Calculated properties

compound & symmetry & case & lab value & theory & remark & result \\
\hline
Cd$_{2}$Hg$_{2}$MgS$_{6}$Zn & Cm, #8 & -3% equibiaxial strain in (001) & - & DFT (r2SCAN) & doubtful & average ε$_{∞}$ 5.946; orientationally averaged refractive index in the long-wavelength limit 2.438 \\
zinc-blende AlAs & F-43m & - & electronic permittivity 8.16 (sphalerite, extrapolated to high frequency), refractive index 2.98 (at 870 nm) & DFT (PBEsol) & - & average ε$_{∞}$ 9.547; orientationally averaged refractive index in the long-wavelength limit 3.090; Δn (n$_{e}$ − n$_{o}$) 0.000 \\